Simulation summary

a-InGaZnO4 (cooling rate 3 K/ps), Ga atom (bonded to 4 O; 3.76 Å from the defect) at an O vacancy (charge 0; the missing O was bonded to 1 In, 1 Ga and 2 Zn; nearest metals Ga at 1.7 Å, Zn at 1.7 Å, In at 2.6 Å, Zn at 2.8 Å and Ga at 3.7 Å)
functional: r2SCAN
remark: not checked against measurements; a learned potential made the glass; with the core hole its sign may differ
initial-state Ga 1s binding-energy shift (relative to its element's mean in the defect-free film): -0.27 eV
initial-state Ga 1s binding-energy shift (relative to the same atom without the defect): -0.04 eV

the Σ67 (337)[1-10] symmetric tilt grain boundary in fluorite NiSi2
functional: PBEsol
remark: not checked against measurements; a lower structure may exist; may depend on the cell's size
grain boundary energy: 0.746 J/m²

metathesis reaction MoI4 + SiH2Cl2 → MoClI3 + SiH2ClI in the gas phase
functional: ωB97M-V//ωB97X-D3(BJ)
remark: not checked against measurements
activation enthalpy at 298 K (from separated reactants, triplet path): 82.2 kJ/mol

fluorinated rutile GeO2(110), with 5.6 terminal F and 5.6 bridging F per nm², etch step *GeF2 + HCl(g) → *GeF2-Cl + H (on 1 O) (HCl splitting its H-Cl bond), at a site with one Ge that starts bonded to O at 1.84, O at 1.84, O at 1.86, O at 1.86, F at 1.92 and F at 1.92 Å, 1.07 nm² cell
functional: r2SCAN+rVV10
remark: sensitive to the slab's thickness
Ge-Cl distance at the transition state (a bond that the reaction forms): 2.48 Å
Cl-H distance at the transition state (a bond that the reaction breaks): 1.78 Å

gaseous ReOBr, name: bromooxorhenium
functional: binary-encounter-Bethe (BEB) theory on Hartree-Fock orbitals with an ωB97M-V threshold
remark: not checked against measurements; Hartree-Fock's electronic state may differ from DFT's
electron-impact ionization rate coefficient (Maxwellian electrons, kT = 2 eV): 2.7e-16 m³/s
electron-impact ionization rate coefficient (Maxwellian electrons, kT = 3 eV): 2.2e-15 m³/s
electron-impact ionization rate coefficient (Maxwellian electrons, kT = 5 eV): 1.4e-14 m³/s
electron-impact ionization rate coefficient (Maxwellian electrons, kT = 10 eV): 7.1e-14 m³/s

N at an interstitial site in the Σ9(114)[1-10] symmetric tilt grain boundary of bcc Mo, boundary area 0.21 nm² per nitrogen atom, laterally clamped tension normal to the boundary at 0 K, bicrystal with 36 sites, least width 4.5 Å, boundary spacing 14 Å, clean bicrystal length as gauge length, tension counted positive
functional: RPBE
remark: not fully relaxed
normal stress (at 15% strain): 15.2 GPa

wurtzite-structure (B4) CoO(0001) with 5.7 bridging OH per nm², standing in for the native oxide of cobalt, reaction [C2H3O2]* + Ru(EtCp)2 → EtCp* + [C2H3O2]Ru(EtCp)* (Ru(EtCp)2 = bis(ethylcyclopentadienyl)ruthenium) at a full inhibitor layer of acetic acid (bound by AcOH + OH* → C2H3O2* + H2O; 5.7 per nm²), less one molecule per cell,, 1.40 nm² supercell
functional: HSE06-D3(BJ)//r2SCAN+rVV10
remark: not checked against measurements; from a constrained structure, not a true saddle
transition-state energy (relative to the separated reactants): 4.21 eV
activation barrier (from the adsorbed state): 5.01 eV

O vacancy near the amorphous Al2O3/amorphous SiO2 interface, 0.6 angstroms inside the Al2O3 (amorphous) from interface 1
functional: HSE06
remark: one site in one model; a metastable level; this method missed its lab check
transition level above valence band of amorphous Al2O3 (+1/0): 2.03 eV

one-OH-one-H-per-dimer Si(100)-(2×1) with all OH on the same side of the row, etch step (*Si)2(*SiH)Si(OH) + HF(g) + H2O(g) → (*Si)2(*SiH)SiF + H2O(g) + H2O(g) (HF replacing OH, with H2O as the proton's relay), 1.18 nm² surface cell
functional: RPBE//r2SCAN+rVV10
remark: r2SCAN+rVV10 missed its lab check on barriers; a higher saddle may lie on the way
activation barrier (from the adsorbed state): 0.92 eV
transition-state energy (relative to the separated reactants): 0.21 eV
reverse barrier (from the adsorbed products): 0.70 eV
overall barrier (largest rise from any state to a later one, desorption included): 0.92 eV

Si3N4(0001) (β phase, NH2: 6.0 nm⁻², NH: 6.0 nm⁻²), surface N atom (bonded to 2 H, and to O of the adsorbate; 1.1 Å above the adsorbate-free surface's top heavy atom) beside reacted O3 (split into O2 (on Si) and H2NO (with NH2 from the slab, with no bond to the surface)), adsorbed at a surface density of 0.67 × 10¹⁴ per cm²
functional: r2SCAN+rVV10
remark: other products may be lower
bond length N-H: 1.02 Å
bond length N-O (to the adsorbate): 1.26 Å

single Sn-for-Ir substitution 0.8 Å under the terminating Si plane of IrSi(011), axis convention b < a < c, Sn relaxes away from the substitutional site
functional: rev-vdW-DF2
height of Sn above the clean surface's top atoms: 0.86 Å
displacement of Sn from the lattice site: 1.81 Å
distance from Sn to the nearest Ir: 2.71 Å
distance from Sn to the nearest Si: 2.88 Å
Bader charge of Sn: 0.55 e
largest displacement of a host atom: 0.29 Å

3C-SiC (F-43m), Be on Si's site, charge -2, no free-carrier scattering
functional: HSE06 (partly with r2SCAN force constants) + T-matrix and Boltzmann transport
remark: the same calculation in r2SCAN missed its lab check on dopants that give free carriers; the defect's scattering is probably a little low; the change in the bonds probably reaches beyond the atoms calculated
lattice thermal conductivity at 300 K (1e17 defects/cm³): 541 W/(m K)
lattice thermal conductivity at 300 K (1e18 defects/cm³): 539 W/(m K)
lattice thermal conductivity at 300 K (1e19 defects/cm³): 520 W/(m K)
lattice thermal conductivity at 300 K (1e20 defects/cm³): 412 W/(m K)
lattice thermal conductivity at 300 K (1e21 defects/cm³): 218 W/(m K)

adsorbed Ag monomer on Cu(100) stretched biaxially by 1.5%
functional: transition-state theory on RPBE with r2SCAN+rVV10's prefactor
remark: not checked against measurements
rate per path of hopping in the easiest direction (25 °C): 1.9e+06 s⁻¹
rate per path of hopping in the easiest direction (100 °C): 3.2e+07 s⁻¹
rate per path of hopping in the easiest direction (250 °C): 7.9e+08 s⁻¹
rate per path of hopping in the easiest direction (400 °C): 4.7e+09 s⁻¹

bare TiN(100), reaction MoOCl4 → MoOCl3* + Cl* at a full inhibitor layer of ethanol (bound by EtOH → C2H5O* + ½ H2; 6.7 per nm²), 1.78 nm² cell, gas at 10 Pa
functional: transition-state theory on r2SCAN+rVV10
remark: not checked against measurements; each molecule is taken to wait as the bound ion; the adsorbed precursor is ionized, so this holds only at about one per cell; with estimated vibrations
Arrhenius activation energy of the reaction from the adsorbed state (400 °C): 0.65 eV
log10 of the prefactor of the reaction from the adsorbed state in s⁻¹ (400 °C): 10.9
log10 of the rate constant of the reaction from the adsorbed state in s⁻¹ (400 °C): 6.0
log10 of the forward rate per site in s⁻¹, ignoring the reverse reaction (400 °C): 4.1

first transition state in the aqueous cleavage of the Si-Si bond of SiH2-SiH2 in the ring SiH2(SiH2)3 (a cluster model of amorphous silicon) by water, 3 further explicit waters, in pure water, direct path with no adduct; at this point: Si-O forms, Si-Si breaks and H transfer
functional: ωB97M-V/SMD//B3LYP-D4
Si-Si Wiberg bond order (bond to the leaving group): 0.11
intrinsic atomic orbital charge on the central Si: 0.77 e
intrinsic atomic orbital charge on the leaving Si: -0.37 e
Si-O Wiberg bond order (forming bond): 0.58

tetragonal rutile SnO2, diffusion of interstitial fluorine, path: the lowest for long-range travel along one line, charge +1
functional: HSE06
remark: a rival form or path lies close; not checked against measurements
lowest principal value of the saddle's elastic dipole less the ground state's orientation average (positive if it expands the crystal): -7.8 eV
middle principal value of the saddle's elastic dipole less the ground state's orientation average (positive if it expands the crystal): -0.3 eV
highest principal value of the saddle's elastic dipole less the ground state's orientation average (positive if it expands the crystal): 9.6 eV

decomposition of surface-bound C2H5 to surface-bound CH3CH and hydrogen adatom on W(110)
functional: r2SCAN+rVV10//rev-vdW-DF2
remark: not checked against measurements
reaction energy (each species adsorbed separately): -0.58 eV

dissociation of BHN(C(CH3)(NCH3))(CH3)* into Me-amd* and BH* on Ru(0001), Me-amd: N,N'-dimethylacetamidinate
functional: RPBE//rev-vdW-DF2
activation barrier from the adsorbed reactant: 0.83 eV

α-cristobalite SiO2(101) slab with single (Q3) silanols at a coverage of 4.9 nm⁻², Cl atom (in Cl4Mo; bonded to Mo; one of 2 alike) of the adsorbed product of the step O-H* + MoCl5 → O-MoCl4* + HCl, adsorbed at a surface density of 0.61 × 10¹⁴ per cm²
functional: r2SCAN on r2SCAN+rVV10 geometries
remark: the product may have lower forms
Bader charge of Cl (ground state): -0.41 e
Bader charge of Cl (with the core hole, counting its charge): 0.14 e
adsorbate's gain of Bader electrons with the core hole (which overstates the charge transfer): 0.19

yttrium-doped wurtzite GaN (8.33% of cation sites), zero stress, one Ga44Y4N48 special quasirandom structure (SQS)
functional: PBEsol
remark: not checked against measurements
electromechanical coupling kt²: 3.5 %

(21-32) twinning boundary in Ti (hcp)
functional: PBEsol + Landauer transport
remark: the same calculation in r2SCAN missed its lab check; its magnetic state is unsure
specific resistance of one spin channel alone (spin up): 4.83 fΩ m²
specific resistance of one spin channel alone (spin down): 4.83 fΩ m²

Pb atom inserted into amorphous SiO2, EF at midgap
functional: r2SCAN+rVV10 on r2SCAN geometries
remark: not checked against measurements; a learned potential made the glass
most stable charge state: 1 e

elementary step N(CH3)2* + * → CH3NCH2* + H* on tetragonal MoSi2(112) with Si termination
functional: r2SCAN+rVV10//rev-vdW-DF2
remark: the same calculation in rev-vdW-DF2 missed its lab check
activation barrier from the adsorbed reactant: 1.20 eV

the gas-phase dissociative electron attachment e⁻ + iPr-amd → (CH3)2CHNC(CH3)NC(CH3)2 + H⁻, parent molecule: the neutral radical of the N,N'-diisopropylacetamidinato ligand
functional: PBE0-D3(BJ)//ωB97X-D3(BJ)
remark: not checked against measurements
thermochemical threshold energy at 0 K: 0.80 eV